Ti2PtAl3 (No. 65), (010)-oriented surface, 12.0 Å film
functional: r²SCAN+SOC
WF: 4.11 eV

Sc4IrCoNi2 (R-3m), (11-20) surface, 8.9 Å film
functional: BLYP
WF: 2.96 eV

Ba2MnO4 (No. 139), (100)-oriented surface, 9.8 Å film
functional: HSE03
remark: not the ground state
WF: 3.75 eV

IrGeSe (No. 4), (100)-oriented surface, 11.2 Å film
functional: rev-vdW-DF2
remark: doubtful
WF: 5.18 eV